Computed values

Compound	Symmetry	System	Theory	Remark	Result
3C-GaP	-	oxygen-vacancy pair (OP–VGa), charge -2, atom: O with 3 Ga at 1.99 Å, part of the defect	r2SCAN ΔSCF	such values missed their lab check; one k-point can split like atoms by about 0.3 eV	ΔEB(O 1s) relative to O_P (q = +1) -0.81 eV; initial-state term of ΔEB(O 1s) (reference: O on the P site, defect charge +1) -0.99 eV; final-state contribution to the O 1s core-level shift relative to O on the P site in charge state +1 0.18 eV
β-Ga2O3	C2/m	Fe on Ga's site next to Zr on Ga's site, charge +1, spin 5/2, on the Ga site with 6 O at a mean 2.00 Å and the Ga site with 6 O at a mean 2.00 Å, about C1 symmetry, nucleus: O with 3 Ga at 1.87 to 2.09 Å and 1 Fe at 2.05 Å, 2.05 Å from the atom with the most spin	r2SCAN on HSE06 geometries	in a test radical the isotropic part was over 25% off the all-electron value	a_iso(¹⁷O) -12.3 MHz; anisotropic part b of the ¹⁷O hyperfine interaction (A∥ = a_iso + 2b) -3.05 MHz
Os	P6₃/mmc, #194	bound vacancy–fluorine pair, F coordination: 3 Os, incl. E_f(vacancy), F source: F₂ gas	RPBE on rescaled r2SCAN geometries	not checked against measurements	heat of solution without zero-point correction 3.29 eV; dissolution energy with r2SCAN zero-point correction 3.32 eV
hydroxylated MgO(111), with 13.1 bridging OH per nm²	-	Ti atom (in Cl3Ti; bonded to 3 Cl, and to 3 O of the surface) of the adsorbed product of the step O-H* + TiCl4 → O-TiCl3* + HCl, coverage 1.09 per nm²	r2SCAN on r2SCAN+rVV10 geometries	the product may have lower forms	ground-state partial charge on Ti from Bader analysis 2.16 e
MoF₆ adsorbed on Mo(321) with a precoverage of 7.2 CO nm⁻²	-	simulation cell of 1.11 nm² in the surface plane	rev-vdW-DF2	the layer rearranges into a higher form than its reference, and a lower one may exist; an adsorbed state may be short-lived	shortest Mo-Mo bond length at the adsorbate/surface interface 3.43 Å; shortest F–Mo bond length between adsorbate and surface 2.11 Å; maximum Mo–F bond distance in the adsorbate 2.18 Å
interstitial H near the Al₂O₃/In-terminated InP(001) interface	-	9.1 Å into the InP from interface 1, the upper cation-terminated (001) face of InP against Al2O3, bonded to 1 P at charge +1, bonded to 1 In at charge -1	r²SCAN	one site in one model; shallow levels aren't counted; its depth differs with its charge	thermodynamically stable charge state for EF at the InP valence band maximum 1 e; charge state with the lowest formation energy for EF at the CBM of InP -1 e
anatase TiO₂(001) hydroxylated to 4.7 terminal OH groups/nm²	-	N atom (bonded to 2 H and C, and to Ti of the surface) of intact adsorbed BuNH2, coverage 0.78 × 10¹⁴ cm⁻²	HSE06 ΔSCF on r2SCAN+rVV10 geometries	not checked against measurements; the real surface's full reconstruction is left out; at best metastable, as a reacted form is lower	core-level N 1s binding-energy shift (relative to N bonded to 2 H and C in gaseous BuNH2) 0.63 eV
polar orthorhombic (Pca21) Hf0.5Zr0.5O2 with Se on 1.56% of the anion sites	-	stress-free, one quasi-random Hf16Zr16O63Se cell	HSE	not checked against measurements	calculated VBM–CBM gap (counting any defect levels) 4.3 eV
Bi at the Mo(001)/TiN(001) coincidence interface	-	one solute per 0.79 nm² of interface, lattice-matched at 8:9 surface cells with a 45° twist, mismatch strain of -0.7% and -0.7% taken up by TiN	GGA-PBEsol	not checked against measurements; an idealized interface, with no sites tried inside the TiN	E_seg at the most favorable segregation site, relative to a substitutional site in bulk Mo (negative if bound) -1.73 eV
cubic perovskite TiSrO₃	-	substitutional iridium impurity at the titanium site (IrTi)	r²SCAN	-	QTAIM charge of the Ir atom with the defect in the +3 charge state 2.41 e; QTAIM charge of the Ir atom with the defect in the +2 charge state 2.30 e; QTAIM charge of the Ir atom with the defect in the +1 charge state 2.08 e; QTAIM charge of the Ir atom with the defect in the 0 charge state 1.84 e; QTAIM charge of the Ir atom with the defect in the -1 charge state 1.58 e
I-covered Rh(100) at a coverage of 3.5 I atoms/nm², starting from the clean surface	-	removal of one surface atom as Rh(g), lateral cell area of 1.15 nm²	r2SCAN+rVV10	not checked against measurements; an upper bound; r2SCAN+rVV10's magnetism here may be an artefact	E_rem, lowest value among the sites found, any ligands sourced from the surface 6.46 eV
SiH2I2 adsorbed on Si-terminated PtSi(011) (axes b < a < c) precovered with 4.4 PF3 per nm²	-	simulation cell of 1.58 nm² in the surface plane	rev-vdW-DF2	this method missed its lab check on clean surfaces; the layer has a lower arrangement that the search missed; the search may have missed a lower arrangement of the layer	chemisorption or physisorption energy (negative if bound) -0.50 eV
reaction Ir(CH2CHCHCH2)(Cp)* → Ir(cyclo[CCHCHCHCH])(CH2CHCHCH2)* + H* on Ir(111) precovered with 5.6 NH per nm²	-	simulation cell of 1.61 nm² in the surface plane	harmonic transition-state theory on optB88-vdW//rev-vdW-DF2	the same calculation in rev-vdW-DF2 missed its lab check on clean surfaces' barriers; the layer rearranges into a lower form than its reference; the layer has a lower arrangement that the search missed; counts from the reactant's rearranged layer; the top may be too high, as its layer is in a higher form than the reactant's; the search may have missed a lower arrangement of the layer; may be too fast, as any rise to the separated fragments isn't counted	log10 of the forward rate coefficient in s⁻¹ at 200 °C 5.6; log10 of the forward rate coefficient in s⁻¹ at 300 °C 6.7; log10 of the forward rate coefficient in s⁻¹ at 400 °C 7.6
HfO₂:(Sr,Mo) in the polar Pca2₁ phase, on 6.25% and 6.25% of cation sites respectively	-	fully relaxed at zero stress, one Hf₂₈Sr₂Mo₂O₆₄ special quasirandom structure, uniform switching path that exchanges the polar and spacer layers	r²SCAN	not checked against measurements	ferroelectric switching energy barrier 27.9 meV per formula unit; energy of the switched state referenced to the as-built state, dopants staying on the same sites -6.3 meV per formula unit; half the switched polarization along c 49.4 μC cm⁻²
shorted thin-film capacitor of wurtzite-structured Al₀.₈₆Sc₀.₁₄N(0001) with Nb-terminated NbN(111) as top and bottom electrodes	-	8 cation layers thick, ordered alloy with zigzag minority-cation chains, rocksalt NbN strained to match the film, abrupt interfaces, single domain, layers numbered from the interface the polarization points away from	r2SCAN+rVV10	not checked against measurements	polar cation–anion offset (out of plane, cation plane no. 1) 0.60 Å; polar cation–anion offset (out of plane, cation plane no. 2) 0.57 Å; polar cation–anion offset (out of plane, cation plane no. 3) 0.58 Å; polar cation–anion offset (out of plane, cation plane no. 4) 0.58 Å; polar cation–anion offset (out of plane, cation plane no. 5) 0.58 Å; polar cation–anion offset (out of plane, cation plane no. 6) 0.58 Å
polar orthorhombic (Pca21) HfO2 with N on 1.56% of the anion sites and H on 1.56% of the anion sites	-	stress-free, Hf32O62NH cell, single domain, axis 1 the long one and 3 along the polarization as counted from fluorite	r²SCAN	not checked against measurements	elastic stiffness C11 393 GPa; elastic stiffness C22 414 GPa; elastic stiffness C33 413 GPa; elastic stiffness C23 135 GPa; elastic stiffness C13 114 GPa; elastic stiffness C12 148 GPa
CH₂CCH₂ on Al-terminated NiAl(100)	-	-	detailed balance with unit sticking on r2SCAN+rVV10//rev-vdW-DF2	the same calculation in rev-vdW-DF2 missed its lab check on binding energies	common logarithm of the desorption rate coefficient k_des in s⁻¹ at 200 °C -14.4; common logarithm of the desorption rate coefficient k_des in s⁻¹ at 300 °C -8.9; common logarithm of the desorption rate coefficient k_des in s⁻¹ at 400 °C -5.0
adsorbed nitrogen atom on a ruthenium (0001) surface already carrying 1.9 cyclopentadienyl ligands per square nanometer	-	simulation cell of 1.59 nm² in the surface plane	rev-vdW-DF2	this method missed its lab check on clean surfaces; the clean surface's cell may differ in width	adsorption energy difference from the bare surface (positive if weaker) 0.03 eV
α-cristobalite SiO2(101) with 4.9 single silanols per nm²	-	band of the Si-O stretch of O bonded to Ga and Si (mixed with the Ga-O stretch of O bonded to Ga and Si; one mode per cell) at the reacting site after the step Ga-O-H* + HfCl4 → Ga-O-HfCl3* + HCl (earlier: GaMe3 binds at O-H and loses Me as CH4, then H2O replaces the grafted group's Me with OH, releasing CH4 (twice)), 1.6 nm² cell	GGA-PBEsol	not checked against measurements; another conformer than in r2SCAN+rVV10; the product may have lower forms	infrared intensity per cell for polarization perpendicular to the surface 180 km/mol
a-InGaZnO (In:Ga:Zn = 5:1:6)	-	In atom (bonded to 6 O; 3.97 Å from the defect) at an O vacancy holding one H (charge +1; as H on metal; the missing O was bonded to 2 In and 2 Zn; nearest metals In at 1.8 Å, In at 2.1 Å, Zn at 2.4 Å, Zn at 2.7 Å and Zn at 2.9 Å)	LAK on r2SCAN geometries	such values missed their lab check, which had only other elements; a learned potential made the glass; includes a lasting rearrangement of the glass	QCC C_Q for In-115 -75 MHz
NbSi2	P6222	free-standing 1.32 nm thick (0001) film, 6 atomic layers, 300 K, current along [11-20]	r²SCAN	not checked against measurements	ballistic conductance per unit width at E − EF = -0.2 eV 8.32 G₀/nm; ballistic conductance per unit width at E − EF = -0.1 eV 8.70 G₀/nm; ballistic conductance per unit width at E − EF = +0.1 eV 7.57 G₀/nm; ballistic conductance per unit width at E − EF = +0.2 eV 7.58 G₀/nm
alpha-Al₂O₃	-	fluorine-yttrium pair (FO–YAl), lowest formation energy configuration for each q	DD-r2SCAN	not checked against measurements	lowest eigenvalue of the elastic dipole tensor in charge state +1, with the Fermi level at the VBM (positive for lattice expansion) 20.2 eV; second-largest principal value of the elastic dipole tensor Pij at q = +1 with the Fermi level at the valence band edge (positive sign for expansion) 24.7 eV; highest elastic dipole principal value for the defect with charge +1, Fermi level at the top of the valence band (expansion positive) 27.2 eV
amorphous In₂O₃	-	O atom (bonded to 4 In; 3.28 Å from the defect) at an O vacancy with one H 3.3 Å away (charge -1; as H on metal; the missing O was bonded to 3 In; the metals nearest to the vacant site are In at 1.4 Å, In at 1.9 Å, In at 2.3 Å, In at 3.1 Å and In at 3.8 Å)	LAK on r2SCAN geometries	such values missed their lab check; a learned potential made the glass; metals trap two of the electrons, and in HSE06 such forms are almost never as stable as charge +1	C_Q(¹⁷O) 3.59 MHz
AlCl₃* → AlCl₂* + Cl* on Al₃Ti(110), Al-terminated, 3.6 CH₃CH(CH₃)O nm⁻² precoverage	-	simulation cell of 1.4 nm² in the surface plane	harmonic transition-state theory on RPBE//rev-vdW-DF2	the layer rearranges into a higher form than its reference, and a lower one may exist; an adsorbed state may be short-lived; no saddle was found on the path; may be too fast, as any rise to the separated fragments isn't counted; the reactant is unbound in this method, so this means little	log10 of the forward rate coefficient in s⁻¹ at 200 °C 13.0; log10 of the forward rate coefficient in s⁻¹ at 300 °C 13.1; log10 of the forward rate coefficient in s⁻¹ at 400 °C 13.1